Calculated properties

Within r²SCAN+U+rVV10, K2CrCl4 in I4/mmm is found to have a net moment of 0.57 μB per atom. Within HSE06 hybrid DFT, BiCdSe2I in C2/m is found to have a theoretical band gap of 2.03 eV.